First-principles data

one-shot HSE06 on r2SCAN+rVV10 orbitals and geometries gives a freestanding (011)-oriented monoclinic ZrO₂ (P21/c) thin film with a thickness of 8 cation layers (3 O replaced by NH on each surface per 38 Å² cell) (remark: not checked against measurements; sensitive to the arrangement of H) a ΔIP vs. bare film (bulk VBM reference, mean of both surfaces) of -0.63 eV.
HSE06 on r2SCAN geometries gives an O atom (bonded to 1 Ga and 2 Zn; 3.66 Å from the defect) at interstitial H (charge -1; as a hydroxyl; nearest metals Ga at 2.5 Å, Zn at 2.7 Å, In at 2.8 Å, Ga at 3.4 Å and Zn at 3.6 Å) in amorphous indium gallium zinc oxide with an atomic ratio of In:Ga:Zn = 1:1:4 (remark: such values missed their lab check; a learned potential made the glass; metals trap two of the electrons, and in HSE06 such forms are almost never as stable as charge +1; includes a lasting rearrangement of the glass) an electric quadrupole coupling constant C_Q of the O-17 nucleus of 5.49 MHz.
r2SCAN+rVV10 on r2SCAN geometries gives an added Ni atom in a-SiO₂ (q = +2 e, Fermi level in mid-gap, arithmetic mean over the global-minimum sites of the cells) (remark: not checked against measurements; a learned potential made the glass) a formation energy with μ_Ni = E(bulk Ni) of 3.99 eV and an insertion energy relative to an isolated Ni atom of -0.85 eV.
HSE06-D3(BJ)//r2SCAN+rVV10 predicts that the etch step (*Si)(*SiH)2SiF + HF(g) + NH3(g) → (*Si)(*SiH)SiF2 + *SiH2 + NH3(g) (HF breaking the Si-Si chain bond, with NH3 as the proton's relay) on slab of Si(110) whose top-layer atoms are each capped with one H (simulation box with 1.25 nm² in-plane area) (remark: r2SCAN+rVV10 missed its lab check on barriers) has an Ea (from the adsorbed state) of 1.50 eV, an ETS (relative to separated reactants) of 0.56 eV and an activation energy of the reverse reaction starting from the adsorbed products of 1.07 eV.
r2SCAN ΔSCF on r2SCAN+rVV10 geometries predicts that an O atom (bonded to H and C, and to Mg of the surface; donating an H bond to O) of intact adsorbed MeOH on bare MgO(100) (coverage 0.71 per nm²) (remark: not checked against measurements) has an O 1s core-level shift (CLS) with respect to O bonded to H and C in gas-phase MeOH of -1.63 eV, an initial-state part of the O 1s shift (relative to O bonded to H and C in gaseous MeOH) of 0.04 eV and a final-state (screening) part of the O 1s shift (relative to O bonded to H and C in gaseous MeOH) of -1.67 eV.
r2SCAN ΔSCF on r2SCAN+rVV10 geometries gives a surface O atom (bonded to H and 2 Al, and to Sn of the adsorbate; donating 2 H bonds to O; 0.1 Å above the adsorbate-free surface's top heavy atom) beside reacted SnF4 (split into F3HOSn (with OH from the slab, on O) and F (on Al)) on hydroxylated (0001) surface of α-Al₂O₃ with a bridging OH density of 15.3 nm⁻² (areal coverage of 0.73 per square nanometer) (remark: its lab check passed, but had no case like this; other products may be lower) an O 1s core ionization energy (relative to the vacuum level of the surface with no adsorbate, calibrated using one experimental peak) of 536.97 eV, an O 1s core-level shift with respect to the substrate line of 2.73 eV, an initial-state term of ΔEB(O 1s) relative to the substrate line of 2.48 eV and a final-state (screening) contribution to the O 1s binding energy shift from the substrate line of 0.25 eV.
ωB97M-V/SMD//B3LYP-D4 gives the intermediate in the aqueous cleavage of the Si-C bond of Si(OH)3-CH3 (a cluster model of a low-k organosilicate) by acid hydrolysis with H3O⁺ (3 further explicit waters, etchant at 1 mol/L, dissociative path; at this point: with the bond broken and nothing in its place) a Si–C(leaving group) Wiberg bond index of 0.03, an IAO charge on the central Si atom of 1.99 e and an IAO charge on the leaving C of -0.66 e.
r²SCAN gives a Ga atom (bonded to 5 O; 2.48 Å from the defect) at an O vacancy (charge 0; the missing O was bonded to 2 Ga and 1 Zn; nearest metals Zn at 1.5 Å, Ga at 1.6 Å, Ga at 2.3 Å, Ga at 2.5 Å and Ga at 3.4 Å) in amorphous In-Ga-Zn oxide (In:Ga:Zn = 2:1:1) (remark: not checked against measurements; a learned potential made the glass; with the core hole its sign may differ) an initial-state ΔBE(Ga 1s) vs. the Ga mean in the defect-free film of -0.24 eV and an initial-state gallium 1s core-electron binding energy minus that of the same atom without the defect of 0.20 eV.